We ran r²SCAN on YMg$_3$Sn$_6$ (P2$_1$/m) and found that its Drude plasma frequency is 3.22 eV, its RMS Fermi velocity is 5.28 ×10⁵ m/s, its ρλ is 27.0 ×10⁻¹⁶ Ω m², its lowest Drude plasma frequency is 1.78 eV, its ω$_p$,max is 4.18 eV and its electrical resistivity times electron mean free path (ρ·λ) for transport along the best axis is 16.9 ×10⁻¹⁶ Ω m².
We ran r²SCAN on Ba$_3$Pt$_8$Ag (R3m) and found that its Drude plasma frequency is 3.92 eV, its RMS Fermi velocity is 4.31 ×10⁵ m/s, its ρλ is 15.5 ×10⁻¹⁶ Ω m², its lowest Drude plasma frequency is 3.83 eV, its ω$_p$,max is 4.11 eV and its electrical resistivity times electron mean free path (ρ·λ) for transport along the best axis is 13.4 ×10⁻¹⁶ Ω m².
When Ba$_2$Zn$_3$Al$_5$ (P$\bar{4}$m2) is calculated with r²SCAN, the Drude plasma frequency is 4.44 eV, the RMS Fermi velocity is 6.50 ×10⁵ m/s, the ρλ is 17.1 ×10⁻¹⁶ Ω m², the lowest Drude plasma frequency is 3.66 eV, the ω$_p$,max is 4.78 eV and the electrical resistivity times electron mean free path (ρ·λ) for transport along the best axis is 14.5 ×10⁻¹⁶ Ω m².
When Y6PaO12 (R-3) is calculated with r²SCAN, the Drude plasma frequency is 0.70 eV, the RMS Fermi velocity is 0.64 ×10⁵ m/s, the ρλ is 71.0 ×10⁻¹⁶ Ω m², the lowest Drude plasma frequency is 0.65 eV, the ω$_p$,max is 0.72 eV and the electrical resistivity times electron mean free path (ρ·λ) for transport along the best axis is 66.5 ×10⁻¹⁶ Ω m².
We ran r²SCAN on VCrP$_2$ (P$\bar{3}$m1) and found that its Drude plasma frequency is 1.72 eV, its RMS Fermi velocity is 3.27 ×10⁵ m/s, its ρλ is 56.3 ×10⁻¹⁶ Ω m², its lowest Drude plasma frequency is 1.61 eV, its ω$_p$,max is 1.93 eV and its electrical resistivity times electron mean free path (ρ·λ) for transport along the best axis is 46.6 ×10⁻¹⁶ Ω m².
When TiMn$_2$ Laves phase is calculated with r²SCAN, the Drude plasma frequency is 2.03 eV, the RMS Fermi velocity is 1.96 ×10⁵ m/s, the ρλ is 25.4 ×10⁻¹⁶ Ω m², the lowest Drude plasma frequency is 1.54 eV, the ω$_p$,max is 2.75 eV and the electrical resistivity times electron mean free path (ρ·λ) for transport along the best axis is 14.1 ×10⁻¹⁶ Ω m².
When fcc ScH$_2$ is calculated with r²SCAN, the Drude plasma frequency is 4.84 eV, the RMS Fermi velocity is 6.01 ×10⁵ m/s and the ρλ is 12.7 ×10⁻¹⁶ Ω m².
When Sc2Ti2Sb2N (I4/mmm) is calculated with r²SCAN, the Drude plasma frequency is 2.42 eV, the RMS Fermi velocity is 2.92 ×10⁵ m/s, the ρλ is 26.9 ×10⁻¹⁶ Ω m², the lowest Drude plasma frequency is 1.81 eV, the ω$_p$,max is 2.67 eV and the electrical resistivity times electron mean free path (ρ·λ) for transport along the best axis is 22.6 ×10⁻¹⁶ Ω m².
When Gd$_2$SnH$_2$ (I4/mmm) is calculated with r²SCAN, the Drude plasma frequency is 1.26 eV, the RMS Fermi velocity is 3.62 ×10⁵ m/s, the ρλ is 125 ×10⁻¹⁶ Ω m², the lowest Drude plasma frequency is 1.20 eV, the ω$_p$,max is 1.37 eV and the electrical resistivity times electron mean free path (ρ·λ) for transport along the best axis is 108 ×10⁻¹⁶ Ω m².
When MoTe2 (Pmn21) is calculated with r2SCAN+rVV10, the Drude plasma frequency is 1.04 eV, the RMS Fermi velocity is 2.20 ×10⁵ m/s, the ρλ is 112 ×10⁻¹⁶ Ω m², the lowest Drude plasma frequency is 0.85 eV, the ω$_p$,max is 1.18 eV and the electrical resistivity times electron mean free path (ρ·λ) for transport along the best axis is 98.2 ×10⁻¹⁶ Ω m².
We ran r²SCAN on Ba$_2$MgPt$_3$Sn$_4$ (P$\bar{4}$m2) and found that its Drude plasma frequency is 4.23 eV, its RMS Fermi velocity is 6.04 ×10⁵ m/s, its ρλ is 17.5 ×10⁻¹⁶ Ω m², its lowest Drude plasma frequency is 3.37 eV, its ω$_p$,max is 4.60 eV and its electrical resistivity times electron mean free path (ρ·λ) for transport along the best axis is 14.6 ×10⁻¹⁶ Ω m².
We ran r²SCAN on Au$_4$Zn$_2$In (Cmcm) and found that its Drude plasma frequency is 6.29 eV, its RMS Fermi velocity is 10.1 ×10⁵ m/s, its ρλ is 13.5 ×10⁻¹⁶ Ω m², its lowest Drude plasma frequency is 5.09 eV, its ω$_p$,max is 7.22 eV and its electrical resistivity times electron mean free path (ρ·λ) for transport along the best axis is 10.6 ×10⁻¹⁶ Ω m².
We ran r²SCAN on PdAg2Au (I4/mmm) and found that its Drude plasma frequency is 7.00 eV, its RMS Fermi velocity is 10.5 ×10⁵ m/s, its ρλ is 11.2 ×10⁻¹⁶ Ω m², its lowest Drude plasma frequency is 6.99 eV, its ω$_p$,max is 7.00 eV and its electrical resistivity times electron mean free path (ρ·λ) for transport along the best axis is 11.1 ×10⁻¹⁶ Ω m².
When FeCoGeSi (P2$_1$) is calculated with r²SCAN, the Drude plasma frequency is 2.45 eV, the RMS Fermi velocity is 2.98 ×10⁵ m/s, the ρλ is 26.1 ×10⁻¹⁶ Ω m², the lowest Drude plasma frequency is 2.15 eV, the ω$_p$,max is 2.95 eV and the electrical resistivity times electron mean free path (ρ·λ) for transport along the best axis is 16.1 ×10⁻¹⁶ Ω m².
When CaAg$_2$TeS$_4$ (Imma) is calculated with r²SCAN, the Drude plasma frequency is 0.63 eV, the RMS Fermi velocity is 2.60 ×10⁵ m/s, the ρλ is 375 ×10⁻¹⁶ Ω m², the lowest Drude plasma frequency is 0.47 eV, the ω$_p$,max is 0.72 eV and the electrical resistivity times electron mean free path (ρ·λ) for transport along the best axis is 281 ×10⁻¹⁶ Ω m².
We ran r²SCAN on MgHfPt$_2$ (Fm$\bar{3}$m) and found that its Drude plasma frequency is 7.12 eV, its RMS Fermi velocity is 8.62 ×10⁵ m/s and its ρλ is 8.50 ×10⁻¹⁶ Ω m².
We ran r²SCAN on Ti$_2$CuZn$_6$ (Cmmm) and found that its Drude plasma frequency is 2.99 eV, its RMS Fermi velocity is 3.16 ×10⁵ m/s, its ρλ is 19.9 ×10⁻¹⁶ Ω m², its lowest Drude plasma frequency is 2.90 eV, its ω$_p$,max is 3.08 eV and its electrical resistivity times electron mean free path (ρ·λ) for transport along the best axis is 18.8 ×10⁻¹⁶ Ω m².
We ran r²SCAN on Fe2Co3Pt3 (Pmmm) and found that its Drude plasma frequency is 5.64 eV, its RMS Fermi velocity is 5.92 ×10⁵ m/s, its ρλ is 11.4 ×10⁻¹⁶ Ω m², its lowest Drude plasma frequency is 5.37 eV, its ω$_p$,max is 5.88 eV and its electrical resistivity times electron mean free path (ρ·λ) for transport along the best axis is 9.75 ×10⁻¹⁶ Ω m².
We ran r²SCAN on Ru$_2$Rh$_4$Pt$_3$ (C2/m) and found that its Drude plasma frequency is 5.57 eV, its RMS Fermi velocity is 4.20 ×10⁵ m/s, its ρλ is 7.32 ×10⁻¹⁶ Ω m², its lowest Drude plasma frequency is 4.90 eV, its ω$_p$,max is 5.92 eV and its electrical resistivity times electron mean free path (ρ·λ) for transport along the best axis is 6.39 ×10⁻¹⁶ Ω m².
When WPt$_2$ (Cmcm) is calculated with r²SCAN, the Drude plasma frequency is 3.96 eV, the RMS Fermi velocity is 4.93 ×10⁵ m/s, the ρλ is 16.8 ×10⁻¹⁶ Ω m², the lowest Drude plasma frequency is 2.50 eV, the ω$_p$,max is 5.34 eV and the electrical resistivity times electron mean free path (ρ·λ) for transport along the best axis is 9.89 ×10⁻¹⁶ Ω m².
When Hf3Pt2Al4 (C2/m) is calculated with r²SCAN, the Drude plasma frequency is 3.13 eV, the RMS Fermi velocity is 3.66 ×10⁵ m/s, the ρλ is 19.7 ×10⁻¹⁶ Ω m², the lowest Drude plasma frequency is 2.73 eV, the ω$_p$,max is 3.60 eV and the electrical resistivity times electron mean free path (ρ·λ) for transport along the best axis is 15.0 ×10⁻¹⁶ Ω m².
We ran r²SCAN on Eu$_5$Si$_3$ (I4/mcm) and found that its Drude plasma frequency is 1.36 eV, its RMS Fermi velocity is 1.51 ×10⁵ m/s, its ρλ is 53.3 ×10⁻¹⁶ Ω m², its lowest Drude plasma frequency is 0.73 eV, its ω$_p$,max is 1.58 eV and its electrical resistivity times electron mean free path (ρ·λ) for transport along the best axis is 41.7 ×10⁻¹⁶ Ω m².
When LaMg$_2$In$_2$ (I4/mmm) is calculated with r²SCAN, the Drude plasma frequency is 3.49 eV, the RMS Fermi velocity is 6.31 ×10⁵ m/s, the ρλ is 28.2 ×10⁻¹⁶ Ω m², the lowest Drude plasma frequency is 2.67 eV, the ω$_p$,max is 3.83 eV and the electrical resistivity times electron mean free path (ρ·λ) for transport along the best axis is 24.9 ×10⁻¹⁶ Ω m².
When CaZrSb (P4/nmm) is calculated with r2SCAN+rVV10, the Drude plasma frequency is 2.68 eV, the RMS Fermi velocity is 5.20 ×10⁵ m/s, the ρλ is 35.8 ×10⁻¹⁶ Ω m², the lowest Drude plasma frequency is 0.57 eV, the ω$_p$,max is 3.26 eV and the electrical resistivity times electron mean free path (ρ·λ) for transport along the best axis is 24.2 ×10⁻¹⁶ Ω m².
We ran r²SCAN on HfCuIn$_2$ (P4/mmm) and found that its Drude plasma frequency is 4.88 eV, its RMS Fermi velocity is 7.36 ×10⁵ m/s, its ρλ is 16.3 ×10⁻¹⁶ Ω m², its lowest Drude plasma frequency is 4.78 eV, its ω$_p$,max is 5.07 eV and its electrical resistivity times electron mean free path (ρ·λ) for transport along the best axis is 15.0 ×10⁻¹⁶ Ω m².
We ran r²SCAN on Nb$_6$VRu$_5$ (Cmmm) and found that its Drude plasma frequency is 3.42 eV, its RMS Fermi velocity is 2.89 ×10⁵ m/s, its ρλ is 13.9 ×10⁻¹⁶ Ω m², its lowest Drude plasma frequency is 2.76 eV, its ω$_p$,max is 3.91 eV and its electrical resistivity times electron mean free path (ρ·λ) for transport along the best axis is 10.9 ×10⁻¹⁶ Ω m².
We ran r²SCAN on Ti$_6$O (P$\bar{3}$1m) and found that its Drude plasma frequency is 2.57 eV, its RMS Fermi velocity is 2.51 ×10⁵ m/s, its ρλ is 19.3 ×10⁻¹⁶ Ω m², its lowest Drude plasma frequency is 2.15 eV, its ω$_p$,max is 3.26 eV and its electrical resistivity times electron mean free path (ρ·λ) for transport along the best axis is 12.6 ×10⁻¹⁶ Ω m².
We ran r2SCAN+rVV10 on InAsTe$_3$ (P2$_1$/m) and found that its Drude plasma frequency is 0.47 eV, its RMS Fermi velocity is 3.00 ×10⁵ m/s, its ρλ is 782 ×10⁻¹⁶ Ω m², its lowest Drude plasma frequency is 0.34 eV, its ω$_p$,max is 0.57 eV and its electrical resistivity times electron mean free path (ρ·λ) for transport along the best axis is 616 ×10⁻¹⁶ Ω m².
We ran r²SCAN on Ca3AgAl3Ge2 (P-62m) and found that its Drude plasma frequency is 2.67 eV, its RMS Fermi velocity is 6.08 ×10⁵ m/s, its ρλ is 43.0 ×10⁻¹⁶ Ω m², its lowest Drude plasma frequency is 2.57 eV, its ω$_p$,max is 2.71 eV and its electrical resistivity times electron mean free path (ρ·λ) for transport along the best axis is 41.8 ×10⁻¹⁶ Ω m².
We ran r²SCAN on CuSc6S5 (C2/m) and found that its Drude plasma frequency is 2.53 eV, its RMS Fermi velocity is 3.46 ×10⁵ m/s, its ρλ is 29.3 ×10⁻¹⁶ Ω m², its lowest Drude plasma frequency is 2.30 eV, its ω$_p$,max is 2.67 eV and its electrical resistivity times electron mean free path (ρ·λ) for transport along the best axis is 26.6 ×10⁻¹⁶ Ω m².
We ran r²SCAN on Sc$_3$Rh$_4$Ge (P4/mmm) and found that its Drude plasma frequency is 3.57 eV, its RMS Fermi velocity is 4.37 ×10⁵ m/s, its ρλ is 18.1 ×10⁻¹⁶ Ω m², its lowest Drude plasma frequency is 3.43 eV, its ω$_p$,max is 3.64 eV and its electrical resistivity times electron mean free path (ρ·λ) for transport along the best axis is 17.2 ×10⁻¹⁶ Ω m².
When Sc$_2$CrSi$_2$ (C2/m) is calculated with r²SCAN, the Drude plasma frequency is 1.63 eV, the RMS Fermi velocity is 1.80 ×10⁵ m/s, the ρλ is 39.2 ×10⁻¹⁶ Ω m², the lowest Drude plasma frequency is 1.24 eV, the ω$_p$,max is 1.86 eV and the electrical resistivity times electron mean free path (ρ·λ) for transport along the best axis is 27.9 ×10⁻¹⁶ Ω m².